Calculated properties

Crystal  Theory  Bulk-to-site segregation energy [eV]  Electron barrier height shift [eV]
B substituting for Si on the film side of the interface between Si and amorphous Ti₀.₅₀Si₀.₅₀ (sample 3, site 2, coordinated by 4 Ti and 4 Si)  r2SCAN (unrelaxed, k points: 4)  -0.92  0.02